Computed values

When Y2SrSi3O10 (space group #2) is calculated with r2SCAN meta-GGA, the depth of the self-trapped electron's level is 1.75 eV, the electron self-trapping energy is 0.49 eV and the depth of the level of an electron self-trapped on Y is 1.75 eV. We ran r2SCAN meta-GGA on W2LuTlO8 (space group #15) and found that its depth of the self-trapped electron's level is 1.15 eV, its electron self-trapping energy is 0.45 eV and its depth of the level of an electron self-trapped on W is 1.15 eV. When Li2CaTiO4 (space group P3121) is calculated with r2SCAN meta-GGA, the depth of the self-trapped electron's level is 2.16 eV, the electron self-trapping energy is 0.77 eV and the depth of the level of an electron self-trapped on Ti is 2.16 eV. We ran r2SCAN meta-GGA on KTh2P3O12 (space group #15) and found that its depth of the self-trapped electron's level is 2.08 eV, its electron self-trapping energy is 0.98 eV and its depth of the level of an electron self-trapped on Th is 2.08 eV. We ran r2SCAN meta-GGA on NaBa2Nb5O15 (space group P4bm) and found that its depth of the self-trapped electron's level is 0.64 eV, its electron self-trapping energy is 0.23 eV and its depth of the level of an electron self-trapped on Nb is 0.64 eV. We ran r2SCAN meta-GGA on AgCuAl2O4 (space group P-6m2) and found that its depth of the self-trapped electron's level is 0.41 eV, its electron self-trapping energy is 0.02 eV and its depth of the level of an electron self-trapped on Ag is 0.41 eV.